HSE06 + spin-orbit coupling run on Li3BN2 in P21/c, electrons finished: S at carrier concentration 1e+18 cm⁻³ and T = 600 K = -615 uV/K, S at carrier concentration 1e+19 cm⁻³ and T = 600 K = -417 uV/K, S at carrier concentration 1e+20 cm⁻³ and T = 600 K = -224 uV/K, S at carrier concentration 1e+21 cm⁻³ and T = 600 K = -74 uV/K
r2SCAN+U run on elpasolite Cs₂KCrF₆, at T = 300 K finished: 50% quantile of the κL-weighted phonon frequency distribution for a 100 nm grain size = 44 1/cm, 90% quantile of the κL-weighted phonon frequency distribution for a 100 nm grain size = 166 1/cm
r2SCAN+U run on MgMnGe2O6 in C2/c, at 300 K finished: 50% quantile of the κL-weighted phonon frequency distribution for a 100 nm grain size = 89 1/cm, 90% quantile of the κL-weighted phonon frequency distribution for a 100 nm grain size = 251 1/cm
DFT-r2SCAN run on CsCdPO₄ (cesium cadmium phosphate) in #4 (remark: signs depend on the cell's orientation) finished: linear EO (Pockels) coefficient r52 = 0.92 pm/V, linear EO (Pockels) coefficient r41 = 0.79 pm/V, linear EO (Pockels) coefficient r61 = -0.63 pm/V, linear EO (Pockels) coefficient r22 = 0.48 pm/V, linear EO (Pockels) coefficient r43 = -0.33 pm/V, linear EO (Pockels) coefficient r63 = 0.24 pm/V
r2SCAN + spin-orbit coupling run on IrSiS in P21/c (remark: The undoped crystal's own electrons and holes change the coefficient by 10 μV/K or more up to 10¹⁸ per cm³ at 900 K, and the second set's often at heavier doping and lower temperature too. Those values hang on the gap, and on giving electrons and holes the same relaxation time. r2SCAN usually makes a gap too narrow. HSE06 gives these bands a gap of 1.75 eV) finished: S_undoped(600 K) with DOS scattering = 805 uV/K, S_undoped(900 K) with DOS scattering = 461 uV/K
HSE06 + spin-orbit coupling run on Ag₂MgSnSe₄ in #82, holes in the valence band finished: S at carrier concentration 1e+18 cm⁻³ and T = 900 K = 695 uV/K, S at carrier concentration 1e+19 cm⁻³ and T = 900 K = 498 uV/K, S at carrier concentration 1e+20 cm⁻³ and T = 900 K = 308 uV/K, S at carrier concentration 1e+21 cm⁻³ and T = 900 K = 147 uV/K
r2SCAN+U and HSE06 run on AgBiNiF₆ in #163 (remark: has imaginary modes) finished: electronic dielectric constant = 2.65, index of refraction (n) = 1.63, linear birefringence = 0.099, reflectivity below the band gap = 0.057, electronic polarizability = 11.6 Å³ per formula unit, maximum polar-mode LO frequency ωLO = 454 1/cm
DFT-r2SCAN run on GaAlTeS in #156 finished: powder d_eff = 19.4 pm/V, max. d_SHG (all polarizations parallel) = 29.7 pm/V, Miller δ = 0.098 pm/V
r2SCAN+U run on CsFeMo₂O₈ in #147 finished: vib. free energy (50 K) = 66 meV per atom, vib. free energy (100 K) = 63 meV per atom, vib. free energy (200 K) = 49 meV per atom, vib. free energy (298 K) = 27 meV per atom, vib. free energy (600 K) = -76 meV per atom, vib. free energy (1000 K) = -267 meV per atom
DFT-r2SCAN run on Tm₂AlSi₂ in #71 finished: bulk resistivity at room temperature = 24.0 μΩ·cm
r2SCAN+U run on RbAg₂FeV₂O₈ in #147 finished: root-mean-square displacement of Rb along one axis at 0 K = 0.050 Å, root-mean-square displacement of Ag along one axis at 0 K = 0.047 Å, root-mean-square displacement of Fe along one axis at 0 K = 0.041 Å, root-mean-square displacement of V along one axis at 0 K = 0.039 Å, root-mean-square displacement of O along one axis at 0 K = 0.063 Å
r2SCAN + spin-orbit coupling run on Sr₂TiSnO₆ in #12, mobile electrons finished: S at carrier concentration 1e+18 cm⁻³ and T = 600 K = -833 uV/K, S at carrier concentration 1e+19 cm⁻³ and T = 600 K = -635 uV/K, S at carrier concentration 1e+20 cm⁻³ and T = 600 K = -440 uV/K, S at carrier concentration 1e+21 cm⁻³ and T = 600 K = -259 uV/K
r2SCAN + spin-orbit coupling run on La3AgO6 in P2/m, holes (remark: The undoped crystal's own electrons and holes change the coefficient by 10 μV/K or more up to 10¹⁸ per cm³ at 900 K, and the second set's often at heavier doping and lower temperature too. Those values hang on the gap, and on giving electrons and holes the same relaxation time. r2SCAN usually makes a gap too narrow. HSE06 gives these bands a gap of 2.47 eV) finished: S at carrier concentration 1e+18 cm⁻³ and T = 600 K = 754 uV/K, S at carrier concentration 1e+19 cm⁻³ and T = 600 K = 556 uV/K, S at carrier concentration 1e+20 cm⁻³ and T = 600 K = 360 uV/K, S at carrier concentration 1e+21 cm⁻³ and T = 600 K = 178 uV/K
DFT-r2SCAN run on La₂Pd₂O₇ in #227 finished: wavenumber shift per unit pressure of the highest-lying mode = 6.3 cm-1/GPa, −∂ln ν/∂ln V for the topmost phonon mode = 1.95, γ_min for phonon modes with ω ≥ 50 cm-1 = 0.4, B0 = 178 GPa
DFT-HSE06 run on In₆WO₁₂ in #148, inner-shell 3d5/2 electrons of In atoms finished: core-level binding energy referenced to the VBM = 439.14 eV
DFT-r2SCAN run on HfTa₂C₃ in #71 finished: nearest-neighbour Ta–C distance = 2.25 Å, nearest-neighbour Hf–C distance = 2.26 Å